First-principles data

| Compound | Space group | Case | Method | Remark | Result |
|---|---|---|---|---|---|
| SbTe4 | #124 | -0.75% biaxial strain parallel to (001) | PBE | - | mean atomic volume 33 Å³ per atom |
| Li4NbAu3O8 | #12 | - | PBEsol | - | formation energy per atom -1.3 eV per atom |
| Tl2SrPbI6 | #12 | under biaxial strain of -4.5% in the (001) plane, other dimensions fixed | PBEsol | - | electron effective mass 0.29 mₑ |
| Mg3CdO4 | #221 | under biaxial strain of -1.5% in the (111) plane, other dimensions fixed | PBE | doubtful | direction-averaged hole mass mh (harmonic mean) 0.720 mₑ |